Calculated properties

## Ti2AgAl3 (Cmmm)
EAM (force field) results
remark: doubtful: it relaxed to a cell whose proportions differ from the given one's by over 8%; without LO-TO splitting
highest phonon wavenumber at q = 0 (without LO–TO splitting): 272 cm-1

## A15 Ti3Ir (Pm-3n)
GGA-PBEsol results
density of states N(E) averaged over approximately E_F ± 0.2 eV: 1.348 states/eV per atom

## Ag2Fe2SeTe3 (C2)
r²SCAN results
remark: not the ground state
heat of formation: -0.04 eV atom⁻¹

## cubic potassium tantalate
HSEsol results
calculated band-gap energy: 3.54 eV
experiment: band gap 3.57 eV (cubic perovskite, electroreflectance)

## CsNaPH (P3m1)
r²SCAN results
calculated band-gap energy: 1.49 eV

## Ga4BAs5 (I-4m2), -1% uniaxial strain along [100]
GGA-PBEsol results
strain-induced change in total energy: 0.839 meV/atom
axial stress under uniaxial loading (tensile positive): -1.311 GPa

## β-gallium oxide (C2/m), (001)-plane biaxial strain: -2%
r2SCAN+D3(BJ)-ATM results
mean high-frequency relative permittivity: 3.757
long-wavelength index of refraction (isotropic average): 1.938
experiment: unstrained Ga2O3 (C2/m): electronic permittivity 3.72 (square of refractive index), refractive index 1.88 (single crystal, at 980 nm, higher of two values)

## TiAuIn2 (P4/mmm)
GGA-PBEsol results
lowest zone-center optical phonon frequency (negative if imaginary): 59.36 cm-1

## Sr2AuIn3 (Cm)
PET-OMat-S (machine-learned potential) results
heat of formation: -0.56 eV atom⁻¹

## strontium carbonate (C2/m)
r²SCAN results
heat of formation: -2.44 eV atom⁻¹
experiment: SrCO3 (Pnma): formation enthalpy -1220.1 kJ/mol (298 K)

## 1T-titanium ditelluride, keeping the TaTe2 lattice
vdW-DF2 results
lowest zone-center optical phonon frequency (negative if imaginary): 87.80 cm-1

## ordered AlP0.6Sb0.4 (I-4m2)
GGA-PBEsol results
remark: doubtful
ε(0): 12.0

## Hg3CdSeTe3 (Pmm2)
GGA-PBEsol results
lowest zone-center optical phonon frequency (negative if imaginary): 19.04 cm-1

## Ba3Sc2S6 (I4/mmm)
GGA-PBEsol results
remark: doubtful
ε(0): 18.3

## Zr2PdH2 (I4/mmm)
HISS results
remark: doubtful: it relaxed to a cell whose proportions differ from the given one's by over 8%
density of states N(E) averaged over approximately E_F ± 0.2 eV: 0.425 states/eV per atom

## La3Se2SF3 (R32), keeping the Y3Se2SF3 lattice
r²SCAN results
ε(0): 13.6